| Compound | System | Theory | Remark | Result |
|---|---|---|---|---|
| amorphous Ga-Zn oxide (Ga:Zn = 1:2) | Zn atom (bonded to 4 O at 1.91 to 2.04 Å), defect-free, quenched sample 3 | r2SCAN with semicore states | such values missed their lab check; a learned potential made the glass | nuclear quadrupole coupling constant C_Q of ⁶⁷Zn 15.6 MHz |
| amorphous In-Zn mixed oxide with a molar In-to-Zn ratio of 1:5 | Zn atom (bonded to 4 O; 3.96 Å from the defect) at an O vacancy (charge +2; the missing O was bonded to 1 In and 2 Zn; nearest metals In at 2.1 Å, Zn at 2.3 Å, Zn at 2.4 Å, Zn at 3.1 Å and Zn at 3.1 Å) | LAK on r2SCAN geometries | such values missed their lab check; a learned potential made the glass | nuclear quadrupole coupling constant C_Q of ⁶⁷Zn 16.6 MHz |
| amorphous In-Zn mixed oxide with a molar In-to-Zn ratio of 1:2 | Zn atom (bonded to 5 O; to 4 O without the defect; 3.92 Å from the defect) at an O vacancy with one H 3.9 Å away (charge -1; as H on metal; the missing O was bonded to 1 In and 3 Zn; the metals nearest to the vacant site are In at 1.7 Å, Zn at 1.8 Å, In at 2.4 Å, In at 2.5 Å and Zn at 3.2 Å) | r²SCAN | such values missed their lab check; a learned potential made the glass; it may ionize in a larger cell; metals trap two of the electrons, and in HSE06 such forms are almost never as stable as charge +1; includes a lasting rearrangement of the glass | nuclear quadrupole coupling constant C_Q of ⁶⁷Zn 22.3 MHz; EFG asymmetry parameter η 0.58 |
| amorphous Ga-Zn mixed oxide with a molar Ga-to-Zn ratio of 1:1 | Zn atom (bonded to 4 O; 3.57 Å from the defect) at interstitial H (charge +1; as a hydroxyl; nearest metals Ga at 2.4 Å, Zn at 2.6 Å, Ga at 3.2 Å, Zn at 3.4 Å and Zn at 3.6 Å) | HSE06 on r2SCAN geometries | such values missed their lab check; a learned potential made the glass; includes a lasting rearrangement of the glass | nuclear quadrupole coupling constant C_Q of ⁶⁷Zn 21.9 MHz |
| amorphous In-Zn oxide (In:Zn = 1:3) | Zn atom (bonded to 4 O; 3.07 Å from the defect) at an O vacancy holding one H (charge -1; as H on metal; the missing O was bonded to 1 In and 3 Zn; nearest metals Zn at 1.5 Å, Zn at 1.9 Å, In at 2.2 Å, Zn at 2.7 Å and Zn at 2.9 Å) | HSE06 on r2SCAN geometries | such values missed their lab check; a learned potential made the glass; it may ionize in a larger cell; metals trap two of the electrons, and in HSE06 such forms are almost never as stable as charge +1 | nuclear quadrupole coupling constant C_Q of ⁶⁷Zn 16.9 MHz |
| amorphous In-Zn oxide (In:Zn = 1:1) | Zn atom (bonded to 4 O; 3.39 Å from the defect) at an O vacancy (charge +2; the missing O was bonded to 1 In and 2 Zn; nearest metals Zn at 2.0 Å, Zn at 2.1 Å, In at 2.2 Å, Zn at 3.4 Å and Zn at 3.6 Å) | HSE06 on r2SCAN geometries | such values missed their lab check; a learned potential made the glass | nuclear quadrupole coupling constant C_Q of ⁶⁷Zn -29.0 MHz |
| amorphous Ga-Zn mixed oxide with a molar Ga-to-Zn ratio of 1:5 | Zn atom (bonded to 4 O; 3.60 Å from the defect) at an O vacancy (charge 0; the missing O was bonded to 2 Ga and 1 Zn; nearest metals Ga at 1.3 Å, Ga at 1.5 Å, Zn at 2.6 Å, Zn at 3.1 Å and Zn at 3.1 Å) | HSE06 on r2SCAN geometries | such values missed their lab check; a learned potential made the glass | nuclear quadrupole coupling constant C_Q of ⁶⁷Zn 22.2 MHz |
| amorphous InGaZnO_x (In/Ga/Zn molar ratio 1/1/2) | Zn atom (bonded to 5 O; 3.05 Å from the defect) at interstitial H (charge -1; as a hydroxyl; nearest metals Zn at 2.4 Å, In at 2.6 Å, In at 2.7 Å, Ga at 2.9 Å and Zn at 2.9 Å) | HSE06 on r2SCAN geometries | such values missed their lab check; a learned potential made the glass; it may ionize in a larger cell; metals trap two of the electrons, and in HSE06 such forms are almost never as stable as charge +1; includes a lasting rearrangement of the glass | nuclear quadrupole coupling constant C_Q of ⁶⁷Zn 15.1 MHz |
| amorphous InGaZnO_x (In/Ga/Zn molar ratio 1/3/6) | Zn atom (bonded to 4 O; 3.84 Å from the defect) at an O vacancy (charge 0; the missing O was bonded to 1 In, 1 Ga and 2 Zn; nearest metals In at 1.6 Å, Ga at 1.9 Å, Zn at 2.1 Å, Zn at 2.1 Å and Zn at 3.5 Å) | r²SCAN | such values missed their lab check; a learned potential made the glass | nuclear quadrupole coupling constant C_Q of ⁶⁷Zn 17.0 MHz; EFG asymmetry parameter η 0.57 |